Calculated properties

compound & symmetry & system & method & remark & result \\
\hline
monoclinic ScInGe$_2$O$_7$ & C2 & Zr$_{Sc}$ defect, 1 in 4 & r2SCAN & - & calculated largest eigenvalue gap in the neighborhood of the Fermi level 3.449 eV; calculated electronic gap between occupied and empty levels 0.000 eV \\
monoclinic KN$_2$O$_2$SF$_5$ & P2$_1$/m & P$_{S}$ defect, 1 in 4 & DD-r2SCANH & doubtful & calculated largest eigenvalue gap in the neighborhood of the Fermi level 5.691 eV \\
HfGeO4 & P-421m & Ga substituting for Ge, 1 in 4 & HSE06 & - & calculated largest eigenvalue gap in the neighborhood of the Fermi level 4.418 eV; calculated electronic gap between occupied and empty levels 0.000 eV \\
orthorhombic ordered Mg$_{0.25}$Cd$_{0.25}$Zn$_{0.5}$O & Cmmm & Mg$_{Zn}^{0}$ defect, 32-atom cell & HSE06 & - & calculated largest eigenvalue gap in the neighborhood of the Fermi level 2.849 eV; calculated electronic gap between occupied and empty levels 2.849 eV \\
tetragonal Ag$_2$Cu$_2$TiS$_4$ & I$\bar{4}$2m & Sb$_{S}$ defect, 1 in 16 & HSE06 & - & calculated largest eigenvalue gap in the neighborhood of the Fermi level 1.549 eV; calculated electronic gap between occupied and empty levels 0.000 eV \\
monoclinic ordered ZnS$_{0.5}$Se$_{0.5}$ & Pm & S$_{Se}^{0}$ defect (site 3 of 3), 24-atom cell & DD-RSH-CAM & - & calculated largest eigenvalue gap in the neighborhood of the Fermi level 3.344 eV; calculated electronic gap between occupied and empty levels 3.344 eV \\
triclinic ordered PbSnS$_{1.5}$Te$_{0.5}$ & P$\bar{1}$ & Va$_{Sn}^{0}$ defect, 32-atom cell & HSE12s & - & calculated largest eigenvalue gap in the neighborhood of the Fermi level 0.404 eV; calculated electronic gap between occupied and empty levels 0.170 eV \\
tetragonal ordered GaP$_{0.75}$Sb$_{0.25}$ & I$\bar{4}$2m & Va$_{Sb}^{0}$ defect, 32-atom cell & HSE06 & doubtful: a hybrid seldom loses a moment, so this one has probably kept a false state from its start & calculated largest eigenvalue gap in the neighborhood of the Fermi level 0.583 eV; calculated electronic gap between occupied and empty levels 0.000 eV; cell spin magnetic moment 0.000 Bohr magnetons; largest single-site spin moment (m$_{max}$) 0.000 Bohr magnetons \\